First-principles data

formula & symmetry & case & theory & result \\
\hline
Al4GaN5 & I4/m & (110) slab, 13.7 Å film & DFT-r2SCAN & ionization potential 5.3 eV \\
AlIn2N3 & Cm & neutral V_N defect (site 2 of 6), 36-atom cell, from the pure elements & SevenNet-0 (machine-learned potential) & ΔEf 2.6 eV \\
Fe7Co5PdNi & P4mm & - & DFT-r2SCAN & E_form -0.2 eV atom⁻¹ \\
GaNi2O4 & I41/amd & - & AM05 & density of states within about 0.4 eV of the Fermi energy 0.537 states/eV per atom; spin polarization near the Fermi level 66.15 %; largest local spin magnetic moment μ_spin 1.146 μ_B \\